DFT results

HSE run on CoCl2·6H2O [C2/m, no. 12] finished: largest magnitude of the magnetisation integrated over one Co-centred atomic sphere = 2.63 Bohr magnetons
HSE run on Br8Li5Mo [Cmmm, no. 65] finished: largest magnitude of the magnetisation integrated over one Mo-centred atomic sphere = 2.28 Bohr magnetons
HSE run on AcMnTeO6 [Cc] finished: largest magnitude of the magnetisation integrated over one Mn-centred atomic sphere = 3.35 Bohr magnetons
HSE run on Ag2LaO6Te [P21/c, no. 14] finished: largest magnitude of the magnetisation integrated over one Ag-centred atomic sphere = 0.22 Bohr magnetons, largest magnitude of the magnetisation integrated over one O-centred atomic sphere = 0.18 Bohr magnetons
HSE run on CaNiSnO(PO4)2 [Pnma] finished: largest magnitude of the magnetisation integrated over one Ni-centred atomic sphere = 1.74 Bohr magnetons
HSE run on Cl8Mn2NaTl3 [P-3m1, no. 164] finished: largest magnitude of the magnetisation integrated over one Mn-centred atomic sphere = 4.28 Bohr magnetons
HSE run on CeCl8RbSn2 [C2/m, no. 12] finished: largest magnitude of the magnetisation integrated over one Ce-centred atomic sphere = 0.98 Bohr magnetons
HSE run on Ag4F10Te [I4/m, no. 87] finished: largest magnitude of the magnetisation integrated over one Ag-centred atomic sphere = 0.34 Bohr magnetons, largest magnitude of the magnetisation integrated over one F-centred atomic sphere = 0.19 Bohr magnetons
HSE run on Bi2CrO6Zn [P1, no. 1] finished: largest magnitude of the magnetisation integrated over one Cr-centred atomic sphere = 1.64 Bohr magnetons
HSE run on F6FeNa2 [I4/mmm, no. 139] finished: largest magnitude of the magnetisation integrated over one Fe-centred atomic sphere = 3.23 Bohr magnetons
HSE run on Ca4Fe9O17 [P1, no. 1] finished: largest magnitude of the magnetisation integrated over one Fe-centred atomic sphere = 4.02 Bohr magnetons, largest magnitude of the magnetisation integrated over one O-centred atomic sphere = 0.28 Bohr magnetons
HSE run on Ag2Cu(SeO3)2 [C2/m] finished: largest magnitude of the magnetisation integrated over one Cu-centred atomic sphere = 0.73 Bohr magnetons
HSE run on F2O4V3 [P1, no. 1] finished: largest magnitude of the magnetisation integrated over one V-centred atomic sphere = 1.53 Bohr magnetons
HSE run on PS4Yb [I41/acd, no. 142] finished: largest magnitude of the magnetisation integrated over one Yb-centred atomic sphere = 0.96 Bohr magnetons
HSE run on BaCrCsF6 [Imma, no. 74] finished: largest magnitude of the magnetisation integrated over one Cr-centred atomic sphere = 2.42 Bohr magnetons
HSE run on CoO4Rb4 [P-1, no. 2] finished: largest magnitude of the magnetisation integrated over one Co-centred atomic sphere = 3.07 Bohr magnetons, largest magnitude of the magnetisation integrated over one O-centred atomic sphere = 0.38 Bohr magnetons
HSE run on Ca3Cu2O6Sr [Cm, no. 8] finished: largest magnitude of the magnetisation integrated over one Cu-centred atomic sphere = 0.64 Bohr magnetons
HSE run on C10H18Cu3N4O16P4 [P-1, no. 2] finished: largest magnitude of the magnetisation integrated over one Cu-centred atomic sphere = 0.79 Bohr magnetons
HSE run on MnReF6 [R-3] finished: largest magnitude of the magnetisation integrated over one Mn-centred atomic sphere = 4.28 Bohr magnetons, largest magnitude of the magnetisation integrated over one Re-centred atomic sphere = 1.51 Bohr magnetons
HSE run on Cl8Cu2Ir [P-1, no. 2] finished: largest magnitude of the magnetisation integrated over one Cu-centred atomic sphere = 0.68 Bohr magnetons, largest magnitude of the magnetisation integrated over one Ir-centred atomic sphere = 0.56 Bohr magnetons, largest magnitude of the magnetisation integrated over one Cl-centred atomic sphere = 0.12 Bohr magnetons
HSE run on Br6HfV [P-31m, no. 162] finished: largest magnitude of the magnetisation integrated over one V-centred atomic sphere = 2.50 Bohr magnetons
HSE run on Dy-123 (dysprosium barium copper oxide) (remark: 4f moments left out) finished: largest magnitude of the magnetisation integrated over one Cu-centred atomic sphere = 0.68 Bohr magnetons
HSE run on MnNbO6V [Pca21, no. 29] finished: largest magnitude of the magnetisation integrated over one Mn-centred atomic sphere = 4.15 Bohr magnetons, largest magnitude of the magnetisation integrated over one V-centred atomic sphere = 0.16 Bohr magnetons
HSE run on CsRuS2 [C2/m, no. 12] finished: largest magnitude of the magnetisation integrated over one Ru-centred atomic sphere = 1.23 Bohr magnetons
HSE run on Mg2O6TaV [R3, no. 146] finished: largest magnitude of the magnetisation integrated over one V-centred atomic sphere = 1.53 Bohr magnetons
HSE run on NiMnF6 [R-3] finished: largest magnitude of the magnetisation integrated over one Mn-centred atomic sphere = 2.58 Bohr magnetons, largest magnitude of the magnetisation integrated over one Ni-centred atomic sphere = 1.76 Bohr magnetons
HSE run on Fe4O7Rb2 [P-31m, no. 162] finished: largest magnitude of the magnetisation integrated over one Fe-centred atomic sphere = 4.04 Bohr magnetons
HSE run on CoFe4O8Zn [F-43m, no. 216] finished: largest magnitude of the magnetisation integrated over one Fe-centred atomic sphere = 4.05 Bohr magnetons, largest magnitude of the magnetisation integrated over one Co-centred atomic sphere = 2.46 Bohr magnetons, largest magnitude of the magnetisation integrated over one O-centred atomic sphere = 0.30 Bohr magnetons
HSE run on BeMnO5Pa [C2/c, no. 15] finished: largest magnitude of the magnetisation integrated over one Mn-centred atomic sphere = 3.30 Bohr magnetons
HSE run on BaMn3(P2O7)2 [P21/c] finished: largest magnitude of the magnetisation integrated over one Mn-centred atomic sphere = 4.30 Bohr magnetons
HSE run on AuO6RhTe [P-31c, no. 163] finished: largest magnitude of the magnetisation integrated over one Au-centred atomic sphere = 0.84 Bohr magnetons, largest magnitude of the magnetisation integrated over one O-centred atomic sphere = 0.12 Bohr magnetons
HSE run on C2Co3O10Se2 [C2/m, no. 12] finished: largest magnitude of the magnetisation integrated over one Co-centred atomic sphere = 2.63 Bohr magnetons